Calculations on the reaction HCl(g) → HCl(surface, split or whole) on initially bare Si0.5Ge0.5(100), with buckled dimers (p(2×2)), after adsorbing 1.6 HCl per nm² (1.23 nm² supercell) with r2SCAN+rVV10 (remark: this method missed its lab check on metals; one random arrangement of the alloy) yield a mean reaction energy (from zero up to this coverage) of -2.47 eV and a mean reaction energy (from 0.8 per nm² up to this coverage) of -2.48 eV.